Relaxed structures from a DFT study of one Zr atom on free-standing monolayer 1H-MoSe2 with two neighbouring empty Se columns

They can include metastable forms and reference structures, such as a clean host or a free molecule. Learned potentials proposed many of the starting structures, and made any amorphous part.

A slab (Mo27Se50Zr), relaxed in r2SCAN+rVV10:
78
Lattice="14.8664 8.5831 0 -14.8664 8.5831 0 0 0 17" pbc="T T F"
Se -5.769 4.295 6.609
Se 7.468 4.323 6.639
Se -2.411 4.374 6.56
Se 5.821 7.143 6.647
Se -7.41 7.17 6.606
Se -4.101 7.175 6.622
Se -10.82 7.337 6.61
Se -13.982 8.959 6.575
Se -9.048 10.014 6.565
Se -5.739 10.042 6.623
Se -2.435 10.007 6.645
Se 4.137 10.025 6.648
Se 7.483 10.036 6.637
Se 10.887 9.997 6.59
Se -4.077 12.891 6.649
Se -0.824 12.872 6.611
Se 5.734 12.931 6.634
Se 0.776 4.127 6.652
Se 4.09 4.154 6.661
Se -0.769 7.136 6.669
Se 2.514 7.061 6.684
Se 9.202 7.183 6.656
Se 0.876 10.003 6.66
Se 2.394 13.021 6.654
Se -2.218 15.751 6.651
Mo 0.253 2.23 8.235
Mo -2.384 2.528 8.203
Mo 2.464 5.105 8.317
Mo -0.798 5.211 8.31
Mo 5.796 5.217 8.295
Mo -7.43 5.268 8.264
Mo -4.137 5.261 8.262
Mo -9.052 8.145 8.266
Mo -5.76 8.127 8.275
Mo -2.445 8.099 8.303
Mo 0.877 8.081 8.319
Mo 4.168 8.092 8.306
Mo 7.502 8.121 8.289
Mo 10.916 8.14 8.279
Mo -12.053 8.772 8.279
Mo -10.689 10.71 8.271
Mo -0.788 10.934 8.312
Mo -7.384 10.996 8.281
Mo -4.088 10.971 8.301
Mo 2.49 11.017 8.3
Mo 5.798 10.999 8.282
Mo 9.174 10.988 8.272
Mo -5.725 13.849 8.297
Mo -2.421 13.827 8.319
Mo 0.62 13.938 8.302
Mo 4.068 13.951 8.271
Mo -0.328 16.086 8.295
Se 4.117 4.123 9.925
Se -5.783 4.302 9.916
Se 7.468 4.31 9.943
Se 2.525 7.068 9.943
Se 5.836 7.142 9.946
Se -7.418 7.165 9.926
Se -4.128 7.165 9.934
Se 9.205 7.195 9.922
Se -10.803 7.321 9.92
Se -5.756 10.027 9.946
Se 4.153 10.041 9.942
Se 7.49 10.048 9.922
Se 10.94 10.018 9.948
Se 5.741 12.942 9.906
Se 2.416 13.033 9.928
Se 0.792 4.029 10.004
Se -2.492 4.359 10.005
Se -0.782 7.135 9.963
Se -9.052 9.998 9.974
Se -2.446 10.003 9.969
Se 0.886 10.013 9.961
Se -4.095 12.885 9.964
Se -0.812 12.874 10.01
Se -2.222 15.784 9.976
Se -13.912 8.971 10.058
Zr -1.101 2.088 10.44

A slab (Mo27Se50Zr, net moment 2 μB), relaxed in r2SCAN+rVV10:
78
Lattice="14.8664 8.5831 0 -14.8664 8.5831 0 0 0 17" pbc="T T F"
Se 1.823 1.092 6.706
Se -2.443 4.296 6.728
Se 0.732 4.283 6.687
Se -10.863 7.118 6.738
Se 2.462 12.926 6.743
Se 4.04 4.184 6.79
Se -5.765 4.281 6.789
Se 7.428 4.295 6.775
Se 2.475 7.129 6.765
Se 5.808 7.136 6.776
Se -7.508 7.164 6.791
Se -4.157 7.178 6.768
Se -0.844 7.209 6.753
Se 9.214 7.202 6.813
Se -9.254 9.989 6.806
Se -5.828 10.036 6.774
Se 0.837 10.037 6.758
Se 4.152 10.013 6.771
Se 7.522 10.017 6.792
Se 10.953 10.044 6.827
Se -2.471 10.074 6.759
Se -4.063 12.93 6.787
Se 5.793 12.856 6.775
Se -0.723 12.986 6.783
Se -2.268 15.803 6.765
Mo -0.166 16.936 7.571
Mo 3.903 2.284 8.443
Mo -2.197 2.491 8.428
Mo 0.411 2.506 8.363
Mo -7.442 5.241 8.437
Mo 2.411 5.192 8.41
Mo 5.742 5.207 8.415
Mo -4.12 5.26 8.421
Mo -0.845 5.291 8.407
Mo 9.121 5.266 8.429
Mo -12.589 7.743 8.4
Mo -9.215 8.089 8.442
Mo -5.825 8.123 8.424
Mo 0.824 8.123 8.412
Mo 4.136 8.092 8.417
Mo 7.49 8.104 8.431
Mo -2.492 8.156 8.413
Mo -7.512 10.962 8.421
Mo -4.134 11.002 8.417
Mo -0.789 11.015 8.416
Mo 2.482 10.985 8.417
Mo 5.82 10.953 8.431
Mo 4.116 13.814 8.424
Mo -2.367 13.892 8.437
Mo 0.973 14.035 8.388
Mo 10.923 8.144 8.477
Mo 9.191 10.971 8.455
Zr -0.596 0.343 9.932
Se 2.043 1.203 10.046
Se 4.044 4.209 10.049
Se -0.686 12.988 10.046
Se -5.758 4.302 10.088
Se -2.438 4.313 10.092
Se 0.731 4.257 10.1
Se 7.418 4.293 10.065
Se -10.892 7.099 10.142
Se 2.466 7.123 10.061
Se 5.794 7.128 10.065
Se -7.499 7.168 10.08
Se -4.147 7.183 10.07
Se -0.841 7.202 10.069
Se 9.169 7.183 10.073
Se -9.237 10.008 10.061
Se -5.824 10.039 10.066
Se 0.837 10.031 10.071
Se 4.138 10.008 10.072
Se 7.503 10.008 10.088
Se -2.468 10.069 10.069
Se 10.992 10.051 10.11
Se -4.076 12.903 10.066
Se 2.445 12.931 10.078
Se 5.782 12.857 10.087
Se -2.452 15.683 10.313

A slab (Mo27Se50Zr, net moment 2 μB), relaxed in r2SCAN+rVV10:
78
Lattice="14.8664 8.5831 0 -14.8664 8.5831 0 0 0 17" pbc="T T F"
Se -2.452 15.681 6.687
Se -5.759 4.301 6.913
Se -2.439 4.314 6.908
Se 0.73 4.257 6.901
Se 7.417 4.292 6.935
Se -10.893 7.098 6.86
Se 2.466 7.123 6.939
Se 5.793 7.128 6.936
Se -7.5 7.168 6.921
Se -4.148 7.182 6.93
Se -0.841 7.201 6.931
Se 9.169 7.183 6.927
Se -9.238 10.007 6.94
Se -5.825 10.038 6.934
Se 0.836 10.031 6.93
Se 4.138 10.007 6.928
Se 7.503 10.008 6.912
Se -2.469 10.069 6.93
Se 10.991 10.051 6.89
Se -4.076 12.903 6.935
Se 2.444 12.93 6.923
Se 5.781 12.857 6.914
Se 2.041 1.202 6.954
Se 4.043 4.208 6.951
Se -0.686 12.987 6.954
Zr 14.27 8.924 7.07
Mo 10.922 8.143 8.524
Mo 9.191 10.97 8.546
Mo 3.902 2.283 8.557
Mo -2.198 2.491 8.572
Mo 0.409 2.506 8.638
Mo -7.442 5.24 8.564
Mo 2.41 5.192 8.59
Mo 5.741 5.207 8.585
Mo -4.121 5.26 8.58
Mo -0.846 5.291 8.594
Mo 9.12 5.265 8.571
Mo -12.591 7.742 8.602
Mo -9.216 8.088 8.559
Mo -5.826 8.122 8.576
Mo 0.824 8.122 8.588
Mo 4.136 8.091 8.583
Mo 7.489 8.104 8.569
Mo -2.493 8.155 8.587
Mo -7.512 10.961 8.579
Mo -4.135 11.001 8.583
Mo -0.789 11.015 8.584
Mo 2.482 10.984 8.583
Mo 5.82 10.952 8.569
Mo 4.116 13.814 8.578
Mo -2.368 13.891 8.564
Mo 0.972 14.034 8.614
Mo -0.166 16.937 9.432
Se 4.039 4.183 10.21
Se -5.766 4.28 10.211
Se 7.427 4.294 10.225
Se 2.474 7.128 10.235
Se 5.808 7.135 10.224
Se -7.508 7.163 10.209
Se -4.158 7.178 10.233
Se -0.845 7.209 10.248
Se 9.213 7.201 10.187
Se -9.255 9.989 10.195
Se -5.829 10.036 10.226
Se 0.837 10.036 10.243
Se 4.152 10.012 10.229
Se 7.522 10.016 10.209
Se 10.953 10.043 10.174
Se -2.472 10.073 10.241
Se -4.064 12.929 10.213
Se 5.793 12.855 10.226
Se -0.724 12.985 10.218
Se -2.269 15.803 10.236
Se 1.823 1.093 10.295
Se -2.444 4.296 10.272
Se 0.731 4.282 10.313
Se -10.863 7.117 10.263
Se 2.462 12.925 10.259

A slab (Mo27Se50Zr, net moment 2 μB), relaxed in r2SCAN+rVV10:
78
Lattice="14.8664 8.5831 0 -14.8664 8.5831 0 0 0 17" pbc="T T F"
Se 12.353 7.204 6.686
Se -2.447 4.239 6.923
Se 0.701 4.189 6.861
Se 4.047 4.167 6.942
Se -5.763 4.296 6.931
Se -10.817 7.092 6.903
Se 2.457 7.092 6.922
Se 5.78 7.107 6.936
Se -7.467 7.161 6.941
Se -4.133 7.166 6.93
Se -0.843 7.165 6.915
Se 9.135 7.188 6.935
Se -5.799 10.04 6.937
Se 0.844 10.033 6.914
Se 4.145 9.987 6.932
Se 7.484 9.998 6.932
Se -2.45 10.08 6.913
Se 5.814 12.842 6.932
Se -7.443 12.864 6.936
Se -4.064 12.935 6.928
Se 2.514 12.903 6.909
Se -0.669 13.078 6.891
Se -12.806 9.755 6.956
Se -9.202 9.985 6.953
Se 10.903 10.082 6.954
Zr -0.008 16.49 7.074
Mo -0.772 11.06 8.547
Mo -2.355 13.974 8.523
Mo -2.226 2.413 8.613
Mo 0.41 2.398 8.603
Mo 2.396 5.146 8.56
Mo -7.422 5.24 8.589
Mo -4.114 5.243 8.584
Mo -0.846 5.245 8.578
Mo 5.735 5.184 8.581
Mo 9.118 5.27 8.572
Mo -12.494 7.691 8.64
Mo -9.166 8.079 8.592
Mo -5.793 8.123 8.584
Mo 0.816 8.105 8.565
Mo 4.12 8.064 8.578
Mo 7.46 8.089 8.584
Mo -2.473 8.151 8.57
Mo 10.847 8.173 8.563
Mo -10.94 10.825 8.56
Mo 5.815 10.934 8.588
Mo -7.488 10.956 8.586
Mo -4.105 11.02 8.57
Mo 2.493 10.973 8.581
Mo 9.143 10.979 8.585
Mo 4.157 13.793 8.595
Mo 1.055 14.022 8.573
Mo 14.586 8.56 9.437
Se 4.023 4.162 10.197
Se -5.758 4.293 10.243
Se 7.432 4.289 10.226
Se 2.448 7.088 10.211
Se 5.776 7.106 10.228
Se -7.458 7.165 10.237
Se -4.121 7.175 10.23
Se -0.838 7.176 10.227
Se 9.166 7.186 10.213
Se 12.552 7.304 10.234
Se -9.225 9.994 10.212
Se -5.785 10.049 10.225
Se 0.823 10.037 10.212
Se 4.136 9.981 10.234
Se 7.487 9.993 10.242
Se 10.883 10.049 10.217
Se -2.433 10.093 10.21
Se 5.819 12.835 10.249
Se -4.025 12.965 10.188
Se -0.695 13.05 10.174
Se 0.731 4.206 10.265
Se -2.442 4.255 10.259
Se -10.794 7.079 10.314
Se -13.004 9.625 10.295
Se 2.496 12.907 10.273
